DFT results

DFT-HSE06 predicts that a Ge dangling bond back-bonded to three Ge atoms near the GeO<sub>2</sub>/Ge(001) interface (model 2) (d<sub>int</sub> = 0.0 Å (in Ge, from interface #2)) (remark: one site in one model; this method failed its lab check on Si and SiC) has a defect level for the vertical transition from charge 0 to -1, measured from the germanium valence band edge of 0.44 eV, an E(q = -1, geometry of q = 0) − E(q = -1, relaxed geometry) of 0.42 eV, a defect level for the vertical transition from charge -1 to 0, measured from the germanium valence band edge of -0.29 eV, an E(q = 0, geometry of q = -1) − E(q = 0, relaxed geometry) of 0.30 eV and a total mass-weighted displacement, 0/-1 of 4.5 amu^½ Å.